Computed values

optB88-vdW run on Sn2Ge2Te3S3 (P2_1, monoclinic) finished: hole mass (harmonic mean over directions) = 0.736 m_e
r2SCAN meta-GGA run on GeC2O6 (C222, orthorhombic) (remark: doubtful) finished: hole mass (harmonic mean over directions) = 2.215 m_e
optB88-vdW run on 2H-tungsten ditelluride, free-standing 2D crystal, 1L nanosheet finished: hole mass (harmonic mean over directions) = 0.429 m_e
DFT (PBEsol) run on HfHgO3 (hafnium mercury oxide) (R32, rhombohedral) (remark: doubtful: the gap is so narrow that the bands may be inverted) finished: hole mass (harmonic mean over directions) = 0.381 m_e
DFT (PBE) run on GeSi2O6 (C222, orthorhombic) (remark: doubtful) finished: hole mass (harmonic mean over directions) = 3.123 m_e
DFT (PBE) run on In6P5As (Cm, monoclinic) finished: hole mass (harmonic mean over directions) = 0.102 m_e
PBE+D3(BJ) run on WMoSSe3 (Pmn2_1, orthorhombic), free-standing 2D crystal, 1L nanosheet finished: hole mass (harmonic mean over directions) = 0.548 m_e
PW91 run on LaVN2F2 (Imma, orthorhombic) (remark: doubtful) finished: hole mass (harmonic mean over directions) = 1.414 m_e
PBE+D3(BJ) run on LiO4I (I4_1/a, tetragonal) finished: hole mass (harmonic mean over directions) = 3.191 m_e
DFT (PBEsol) run on HfGeSi4N8 (Pm, monoclinic) (remark: doubtful) finished: hole mass (harmonic mean over directions) = 3.020 m_e
r2SCAN+D4 run on HgMgZn4S4Se2 (Cm) finished: hole mass (harmonic mean over directions) = 0.486 m_e
GLLB-SC run on MgCd2Se2S (P2_1, monoclinic) finished: hole mass (harmonic mean over directions) = 0.497 m_e
DFT (PBE) run on La4N3H2F (P2/m, monoclinic) (remark: doubtful) finished: hole mass (harmonic mean over directions) = 1.154 m_e
SCAN run on Lu2GeSiO7 (Cm, monoclinic) (remark: doubtful) finished: hole mass (harmonic mean over directions) = 3.247 m_e
DFT (PBEsol) run on Tl3AsSeS2 (Cm, monoclinic) finished: hole mass (harmonic mean over directions) = 0.603 m_e
PBEsol+D3 run on beta-GaS (P63/mmc), sheet, 2 layers (remark: doubtful) finished: hole mass (harmonic mean over directions) = 4.375 m_e
DFT (PBE) run on ordered InBr0.25Cl0.75 (Cm, monoclinic) finished: hole mass (harmonic mean over directions) = 0.452 m_e, highest zone-centre vibration of the computed cell = 122.1 cm⁻¹, energy of mixing from InBr and InCl in the Cmcm structure = 4.103 meV/atom
DFT-LDA run on BaSrLiReO6 (F-43m, cubic) (remark: doubtful) finished: hole mass (harmonic mean over directions) = 1.689 m_e
DFT-LDA run on coccinite (mercuric iodide), free-standing 2D crystal, 1L nanosheet (remark: doubtful) finished: hole mass (harmonic mean over directions) = 0.929 m_e
PBE+D3(BJ) run on WMoS2Se2 (Cm, monoclinic) finished: hole mass (harmonic mean over directions) = 0.757 m_e
r2SCAN meta-GGA run on strontium aluminum niobate (Sr2AlNbO6) (P4/mmm, tetragonal) (remark: doubtful) finished: hole mass (harmonic mean over directions) = 1.378 m_e
DFT (PBEsol) run on Hg2AlIn3Se8 (mercury aluminum indium selenide) (C2, monoclinic) finished: hole mass (harmonic mean over directions) = 0.221 m_e, energy of mixing from HgIn2Se4 and HgAl2Se4 in the I-4 structure = 1.319 meV/atom
DFT (PBE) run on GaAlAsSb (P3m1, trigonal) finished: hole mass (harmonic mean over directions) = 0.138 m_e
vdW-DF-C09 run on Y2Al3InN6 (yttrium aluminum indium nitride) (C2/m, monoclinic) finished: hole mass (harmonic mean over directions) = 0.470 m_e